Simulation summary

Sc6Sn2C (Fm-3m) by r²SCAN => E_f -0.71 eV per atom
MoPd3 (Pmm2, No. 25) by PET-OMAD-S (machine-learned potential) => E_f -0.04 eV per atom
Pb2SnSeS2 (C2/c, No. 15) by MACE-MPA-0 (machine-learned potential) => E_f -0.50 eV per atom
V5Pb (Cmmm, No. 65) by SOGGA => E_f 0.14 eV per atom
LiYS2 (I-42d, No. 122) by PET-OMat-S (machine-learned potential) => E_f -1.68 eV per atom
Ca2La2O2S3 (C2/m, No. 12) by MACE-MPA-0 (machine-learned potential) => E_f -2.61 eV per atom
MnRuRhGe (F-43m, No. 216) by HSE => E_f -0.59 eV per atom
NbIn2 (P4/mmm) by RPA@r2SCAN => E_f -0.06 eV per atom
YAu2Tl (Fm-3m) by r²SCAN => E_f -0.62 eV per atom
Cs3KS2 (P-4m2, No. 115) by SCAN+rVV10 => E_f -1.25 eV per atom
Y2Ni6B (Fm-3m, No. 225) by GGA-PBEsol => E_f -0.41 eV per atom
Ti2NbB2 (P4/mbm, No. 127) by GGA-PBEsol => E_f -0.61 eV per atom
Sr2GaAuN (P4/mmm, No. 123) by LDA => E_f -0.61 eV per atom
AgNiGaAl (P4mm) by GGA-PBEsol => E_f -0.27 eV per atom
TiSiO4 (F-43m, No. 216) by WC => E_f -2.88 eV per atom
K2MgGeO4 (I-4) by r2SCAN+D3(BJ) => E_f -2.24 eV per atom